First-principles data

Within optB86b-vdW, a 180°-twisted heterobilayer of CdCl2 atop HfSe2 with the stacking sequence AbC BaC (stacking listed bottom to top, anions in uppercase, layers strained to a common in-plane lattice constant) (remark: not checked against measurements; sensitive to the choice of valence shells) is found to have an energy referenced to the AbC AcB stacking order of 8.05 meV per unit cell and a van der Waals gap (distance between facing atomic planes) of 3.109 angstrom. the PtSSe/PtSe2 heterobilayer (PtSSe on top, ordered Se-Pt-S from the bottom) at the midpoint between the AbC AcB and AbC BaC stackings (stacking listed bottom to top, anions in uppercase, layers strained to a common in-plane lattice constant) was studied in rev-vdW-DF2 (remark: not checked against measurements; sensitive to the choice of valence shells), where its energy referenced to the AbC AcB stacking order equals 26.49 meV per unit cell and its van der Waals gap (distance between facing atomic planes) equals 3.027 angstrom. an antiparallel MgCl2/PtS2 heterobilayer (MgCl2 on top) at the midpoint between the AbC AcB and AbC BaC stackings (stacking listed bottom to top, anions in uppercase, layers strained to a common in-plane lattice constant) was studied in rev-vdW-DF2 (remark: not checked against measurements), where its energy referenced to the AbC AcB stacking order equals 12.78 meV per unit cell, its van der Waals gap (distance between facing atomic planes) equals 3.182 angstrom and its change in electrostatic potential from the bottom vacuum to the top vacuum equals 167.1 mV. an antiparallel bilayer of CdI2-type ZnBr2 on SnS2 midway between AbC AcB and AbC BaC stacking (sites lettered from the bottom, anions in capitals, strained to a common lattice) was studied in rev-vdW-DF2 (remark: not checked against measurements; sensitive to the choice of valence shells), where its energy referenced to the AbC AcB stacking order equals 14.42 meV per unit cell and its van der Waals gap (distance between facing atomic planes) equals 3.246 angstrom.